Computed values

When Ir(111) precovered with 11.2 Al/nm² and bearing adsorbed Ir(C2H4)2(acac) (1.61 nm² cell, acac: acetylacetonate) is calculated with optB88-vdW//rev-vdW-DF2 (remark: the same calculation in rev-vdW-DF2 missed its lab check on clean surfaces; the surface itself rearranges; an adsorbed state may be short-lived; the search may have missed a lower arrangement of the layer), the energy of adsorption (negative = exothermic) is -3.87 eV. We ran r²SCAN on r²SCAN+rVV10 geometries on an N atom (in a molecule with no bond to the surface; bonded to 2 C and Mo; one of 4 alike) of intact adsorbed Mo(NMe2)4 on α-cristobalite SiO2(101) with 4.9 single silanols per nm² (coverage 0.61 per nm²) and found that its ground-state q_Bader(N) is -1.17 e, its Bader charge on N in the core-hole state, including the charge of the hole is -1.16 e, its screening electrons gained by the adsorbate with the core hole (Bader count, which overstates charge transfer) is 0.06 and its initial-state N 1s CLS range over like atoms (max − min) is 0.25 eV. We ran DFT (r2SCAN) on a Zn atom (bonded to 4 O; 2.81 Å from the defect) at interstitial H (charge +1; as a hydroxyl; nearest metals Zn at 2.4 Å, Zn at 2.6 Å, Zn at 2.6 Å, Zn at 2.8 Å and Zn at 2.9 Å) in a-In-Zn-O (cation ratio In:Zn = 1:5) (remark: such values missed their lab check; a learned potential made the glass; includes a lasting rearrangement of the glass) and found that its ⁶⁷Zn quadrupole coupling C_Q (eQV_zz/h) is 21.1 MHz and its asymmetry η_Q of the quadrupole coupling tensor is 0.60. When an added F atom (bonded to 1 Si at 1.60 Å; 0.4 Å into the amorphous SiO2 from the Si0.5Ge0.5/SiO2 interface at the channel's upper face) at a Si dangling bond (backed by one Ge, one O and one Si) with added F (charge 0; 0.2 Å into the Si0.5Ge0.5 from the Si0.5Ge0.5/SiO2 interface at the channel's upper face) in a stack of HfO2/SiO2 on Si0.5Ge0.5(001) strained to Si is calculated with HSE06 ΔSCF (remark: atoms' shifts narrowly missed their lab check; one small model of the interface; the alloy is an ordered stand-in), the F 1s line position on the binding-energy scale (Si0.5Ge0.5 VBM at zero, calibrated to one measured line) is 685.64 eV. We ran DFT (r2SCAN) on a Zn atom (bonded to 4 O; 2.82 Å from the defect) at interstitial H (charge -1; as H on metal; nearest metals Ga at 1.7 Å, Zn at 2.2 Å, In at 2.2 Å, Zn at 2.8 Å and In at 3.1 Å) in amorphous indium gallium zinc oxide with an atomic ratio of In:Ga:Zn = 1:1:2 (remark: such values missed their lab check; a learned potential made the glass; usually not the lowest form at this charge) and found that its ⁶⁷Zn quadrupole coupling C_Q (eQV_zz/h) is 13.1 MHz and its asymmetry η_Q of the quadrupole coupling tensor is 0.89. When the reaction Al(N(CH3)2)2* → Al(N(CH3)2)* + N(CH3)2* on Al/Rh-terminated RhAl(110) precovered with 11.9 Al per nm² (supercell area of 1.01 nm²) is calculated with optB88-vdW//rev-vdW-DF2 (remark: this method puts whole depositions too far uphill), the reaction energy E_rxn, non-interacting separate adsorbates is -0.15 eV. We ran DFT (r2SCAN) on a Ga atom (bonded to 4 O; 3.92 Å from the defect) at an O vacancy holding one H (charge -1; as H on metal; the missing O was bonded to 2 In and 1 Zn; nearest metals In at 1.8 Å, In at 1.9 Å, Zn at 2.2 Å, Ga at 3.3 Å and Zn at 3.5 Å) in amorphous InGaZnO4 (cooled at 3 K/ps) (remark: such values missed their lab check; a learned potential made the glass; it may ionize in a larger cell; metals trap two of the electrons, and in HSE06 such forms are almost never as stable as charge +1) and found that its NQCC C_Q for Ga-71 is 12.1 MHz and its asymmetry η_Q of the quadrupole coupling tensor is 0.64. We ran r²SCAN molecular dynamics on one impact of a neutral 50 eV Ar atom on free sheet of graphene (incident at 75° from the normal, on a line that passes 1.77 Å from C at the top and 1.39 Å from C at the top, slab at 0 K, depths below the host's highest atom, negative above it) (remark: one trajectory, not a mean) and found that its kinetic energy carried by the projectile 25.9 fs into the trajectory is 49.38 eV, its kinetic energy carried by the projectile 30.1 fs into the trajectory is 49.03 eV, its kinetic energy carried by the projectile 50.7 fs into the trajectory is 45.33 eV, its kinetic energy carried by the projectile 69.2 fs into the trajectory is 44.75 eV, its kinetic energy carried by the projectile 91.2 fs into the trajectory is 45.57 eV and its kinetic energy carried by the projectile 113.1 fs into the trajectory is 45.65 eV. When the band of the antisymmetric Si-H stretch of SiH3 bonded to Ge (2 modes per cell) at the reacting site after the step SiH3CH3(g) → SiH3* + CH3* (at the two atoms of one dimer (bare Si and bare Ge)) on (001) face of silicon (2×1 structure, rest of the surface covered with H) (2.4 nm² surface cell) is calculated with DFT-PBEsol (remark: not checked against measurements; the product may have lower forms; rough, from few k-points), the infrared band strength per cell, summed over the two in-plane axes is 180 km/mol. When subsurface interstitial B under the Al-terminated γ-TiAl(110) surface (indices of the four-atom cell, 1.5 B atoms/nm², most stable site up to 2.15 Å deep) is calculated with RPBE on rescaled rev-vdW-DF2 geometries (remark: the same calculation in rev-vdW-DF2 missed its lab check on pure metals), the energy of absorption per B atom from BH3 gas with release of 3/2 H2 gas (negative if exothermic) is -0.84 eV and the energy relative to the adsorbed state B* is -0.67 eV. We ran DFT (r2SCAN) on cubic carborundum (SiC) (space group F-43m) (uniaxial tension along [100] superimposed on a constant hydrostatic tensile stress of 2 GPa, other stress components relaxed, stress and strain relative to the hydrostatic state) and found that its length of the most stretched Si–C bond at 12.5% tensile strain is 1.951 Å, its length of the most stretched Si–C bond at 15% tensile strain is 1.967 Å, its length of the most stretched Si–C bond at 17.5% tensile strain is 1.983 Å, its length of the most stretched Si–C bond at 20% tensile strain is 2.001 Å, its length of the most stretched Si–C bond at 22.5% tensile strain is 2.020 Å and its length of the most stretched Si–C bond at 25% tensile strain is 2.040 Å. When platinum diffusion by exchange with a vacancy in orthorhombic iridium monosilicide (IrSi) (space group Pnma) (Si-site species + V_Si pair, cell setting with b < a < c) is calculated with RPBE on r²SCAN geometries (remark: the same calculation in r2SCAN missed its lab check; an upper bound), the Q at fixed vacancy concentration is 0.23 eV. When the F_O–P_Si pair in zircon (ZrSiO4) (charge +1, spin 1/2, about Cs symmetry, nucleus: O with 1 Si at 1.64 Å and 2 Zr at 2.15 to 2.29 Å, 2.79 Å from the atom with the most spin, mean of 2 alike) is calculated with PBEsol on HSE06 geometries (remark: this charge is never the stable one), the a_iso(¹⁷O) is -19.7 MHz, the A_dip(¹⁷O) (A∥ = A_iso + 2A_dip) is -8.04 MHz, the C_Q(¹⁷O) is -2.36 MHz and the Voronoi spin population of the atom is 0.056 electrons. When an H atom (neighbours Ga at 1.73 Å (which has 4 O), In at 2.25 Å (5 O); nearest O at 2.45 and 2.58 Å) at interstitial H (charge -1; as H on metal; nearest metals Ga at 1.7 Å, In at 2.3 Å, Ga at 2.9 Å, Ga at 3.2 Å and In at 3.3 Å) in a-In-Ga-O (cation ratio In:Ga = 3:1) is calculated with LAK on r²SCAN geometries (remark: such values missed their lab check, which had only other elements; a learned potential made the glass; usually not the lowest form at this charge), the ²H quadrupole coupling C_Q (eQV_zz/h) is 0.055 MHz and the asymmetry η_Q of the quadrupole coupling tensor is 0.08. We ran r²SCAN+rVV10//rev-vdW-DF2 on the reaction ZrCl3* → ZrCl2* + Cl* on Al-terminated D023-ZrAl3(110) (remark: the same calculation in rev-vdW-DF2 missed its lab check) and found that its intrinsic activation energy of the surface step, from the adsorbed reactant is 0.43 eV. When an ordered monolayer of the carboxylic acid C12H24O3 (R-COOH → RCOO* + ½ H2, R = 11-hydroxyundecyl) on pristine Pt(111) (surface density 5 molecules per nm², 1 in each cell) is calculated with rev-vdW-DF2 (remark: this kind of calculation missed its lab check; such tilts were far too large), the off-normal tilt of the molecular chains is 33 degrees. When the reaction N-H* + Ga(NMe2)3 → N-Ga(NMe2)2* + HNMe2 (first ligand exchange) on β-Si3N4(0001) with 6.0 NH2 and 6.0 NH per nm² (1.50 nm² cell) is calculated with RPBE//r²SCAN+rVV10 (remark: r2SCAN+rVV10 missed its lab check on barriers), the forward barrier from the adsorbed state is 0.61 eV, the TS energy relative to isolated reactants is 1.10 eV, the reverse energy barrier from the product state before desorption is 1.01 eV and the overall kinetic barrier (largest E_later − E_earlier over all pairs of states, counting desorption) is 1.10 eV. When the reaction Si-C + H2S → Si-SH + H-C of one molecule with one Si-C bond in amorphous SiOCN with 11% H (modelled as Si40O40N18C10H14) (at one 1.98 Å bond picked for a low transition state and for a low product, with the attacked Si bonded to 2 O, 1 N and 1 C, and the leaving C to 2 H and 2 Si at angles of 97°, 109° and 140° to the bond, in the product) is calculated with r²SCAN+rVV10 (remark: the glass is a bond-switching model), the distance between the attacked Si and the leaving C is 3.51 Å, the interatomic distance from the attacked Si center to the S of the reacting molecule is 2.14 Å, the internuclear distance r from the transferred H to the S of the attacking molecule is 2.55 Å and the C···H distance (leaving atom to transferred atom) is 1.09 Å. We ran DD-r²SCAN + one-dimensional multiphonon theory with HSE06 coupling on Mg on B's site in h-BN (space group P63/mmc) (net spin 1 μB at charge 0 and 0 μB at charge -1) (remark: it has rearranged away from the named sites; from an extrapolated curve; other routes probably dominate; such values missed their lab check badly, and real capture can be far faster) and found that its direct multiphonon hole capture cross-section at 300 K, charge state -1 is 1.1e-19 cm². We ran DD-r²SCAN on the N_O–Zn_Ga pair in beta-gallium sesquioxide (lowest-energy configuration for each charge state) (remark: the pair may not be bound; the supercell may bias an open shell's anisotropy; not checked against measurements) and found that its ∂E^f/∂ε_biax, (001) plane, tensile ε > 0, q = -1, E_F = VBM is -145 meV/% and its rate of change of formation energy with axial tensile strain, stress applied along [100] only, charge -1, electron chemical potential at the valence band maximum is -30 meV/%. When the ligand transfer F* + AlCl(CH3)2 → CH3* + AlFCl(CH3), which hands CH3 to a top Al atom (originally bonded to 6 F; already with 1 CH3 in place of as many F) on α-AlF3(01-12) at its sixfold site (1.92 nm² cell) is calculated with RPBE//r²SCAN+rVV10 (remark: not checked against measurements), the adsorption energy before reaction (negative if bound) is -0.89 eV, the reaction energy from the separated reactants to the adsorbed products, before desorption is 0.73 eV and the ΔE_rxn (separated reactants → separated products, lowest-energy surface configuration found) is 0.96 eV. We ran r²SCAN+rVV10 on a bilayer of α-In2Se3-type In2S3 (fourfold side down) on α-In2Se3-type In2S3 (fourfold side up) sliding from AcBbA BcCaB to AcBbA CaAbC stacking (under a vertical pressure of 1 GPa, sites lettered from the bottom, anions in capitals) (remark: not checked against measurements; a layer's own planes slip at some shifts, so it may keep its form only by symmetry) and found that its in-plane lattice constant held at the single-layer value is 3.868 Å, its Δ(V_vac,top − V_vac,bottom) is -47.4 mV, its switchable 2D polarization (half the absolute change in out-of-plane dipole moment per unit area) is 0.210 pC/m and its peak interlayer shear stress τ_max is 548 MPa. We ran HSE06 on r²SCAN geometries on an In atom (neighbours O at 2.02, 2.15, 2.15, 2.23 and 2.37 Å; nearest metal Zn at 2.96 Å; 2.27 Å from the defect) at an O vacancy with one H 3.5 Å away (charge 0; as H on metal; the missing O was bonded to 1 In, 1 Ga and 2 Zn; the metals nearest to the vacant site are In at 1.7 Å, In at 2.2 Å, In at 2.3 Å, Zn at 2.9 Å and Ga at 3.4 Å) in amorphous indium gallium zinc oxide with an atomic ratio of In:Ga:Zn = 4:2:3 (remark: a learned potential made the glass; this form is never the stable one in HSE06) and found that its N_s↑ − N_s↓ in the atom's PAW sphere is 0.022 electrons, its atomic p spin population (PAW sphere) is 0.029 electrons and its d-projected spin population within the atomic PAW sphere is 0.010 electrons. We ran HSE06+D3(BJ)//r²SCAN+rVV10 on a cluster of 4 Nb atoms on the bare GaN(10-10) surface (without surface reaction) (remark: the same calculation in r2SCAN+rVV10 missed its lab check; the flat form isn't level) and found that its relative energy of the upright or heaped isomer with respect to the flat-lying isomer is 1.58 eV. When Mo(CH2CHCHCH2)(CH2CHCCH2)* → Mo(CH2CHCHCH2)* + CH2CHCCH2* on Mo(110) precovered with 8.0 O atoms/nm² (supercell area of 1.12 nm²) is calculated with rev-vdW-DF2 (remark: this method missed its lab check on clean surfaces' barriers; the layer rearranges into a higher form than its reference, and a lower one may exist; DFT didn't follow the whole path), the intrinsic activation energy of the surface step, from the adsorbed reactant is 1.25 eV and the reverse barrier referenced to the products adsorbed separately is 1.21 eV. We ran ωB97M-V/C-PCM//B3LYP-D4 on the reaction in which H2SO5 oxidizes the Si-Si bond of the silicon model cluster SiHF2-SiH3 in water (multi-step oxidation pathway, 3 extra explicit waters, 1 mol L⁻¹ pre-associated etchant) (remark: this method missed its lab check) and found that its Δ‡G at 25 °C (greatest increase from the reactants or any preceding local minimum) is 89.1 kJ/mol and its base-10 logarithm of the per-bond Eyring rate in s⁻¹ at 25 °C and a pre-associated etchant concentration of 1 mol L⁻¹ is -2.8. When an N atom (in C6H18HfN3; bonded to 2 C and Hf, and to W of the surface) of the adsorbed product of the step Hf(NMe2)4 → Hf(NMe2)3* + NMe2* on W(110) with half a monolayer of O adsorbed at three-fold hollows in a (2×1) pattern (coverage = 0.88/nm2) is calculated with RPBE ΔSCF on r²SCAN+rVV10 geometries (remark: its lab check passed, but had no case like this; the product may have lower forms), the N 1s BE (vs. E_F, one-point calibration to experiment) is 398.38 eV. We ran ωB97X-D3(BJ) on the gas-phase protolysis of the aluminum complex Al(CH3CH(CH3)O)(CH3)2 by N2H4 to give Al(CH3CH(CH3)O)(NH2NH)(CH3) + CH4 and found that its Δ_rS(298 K, 1 bar) is -49.7 J/(mol K) and its zero-point energy difference (products minus reactants) is -1.5 kJ/mol. We ran DFT (r2SCAN) on an O atom (of a hydroxyl; neighbours Ga at 1.89 Å (which has 5 O), In at 2.10 Å (6 O), Zn at 2.27 Å (5 O); H at 0.990 Å; 0.99 Å from the defect) at interstitial H (charge +1; as a hydroxyl; nearest metals Ga at 2.4 Å, Ga at 2.5 Å, Ga at 2.6 Å, In at 2.8 Å and Zn at 2.8 Å) in amorphous indium gallium zinc oxide with an atomic ratio of In:Ga:Zn = 2:3:1 (remark: such values missed their lab check; a learned potential made the glass) and found that its ¹⁷O quadrupole coupling C_Q (eQV_zz/h) is -4.97 MHz and its asymmetry η_Q of the quadrupole coupling tensor is 0.63. When the reaction O(surface) + 2 HF(g) → 2 F(surface) + H2O(g) on F-modified monoclinic HfO2(001) carrying 7.6 bridging F per nm², after each of 5.7 O per nm² was replaced by 2 F (1.05 nm² supercell) is calculated with r²SCAN+rVV10 (remark: not checked against measurements; the starting surface has a lower form), the average reaction energy from zero to this coverage is -1.59 eV and the average ΔE of reaction over the coverage range from 3.8 per nm² to the present coverage is -1.06 eV. When SiBrCH3(ads) → CH3(ads) + SiBr(ads) on HfSi(210) (Si termination, cell axes b < c < a) is calculated with rev-vdW-DF2 (remark: not checked against measurements), the reaction energy E_rxn, non-interacting separate adsorbates is 0.74 eV. When Mg on Sc's site next to a vacancy of O in cubic Sc2O3 (space group Ia-3) (charge -1, on the Sc site with 6 O at 2.12 Å, atom: Sc with 5 O at 2.07 to 2.17 Å, 2.1 Å from the defect) is calculated with DFT (r2SCAN) (remark: leaves out electrons in basins with no nucleus), the Sc Bader charge q (ground state) is 1.70 e and the Δq_Bader(Sc) relative to the pristine bulk is -0.37 e.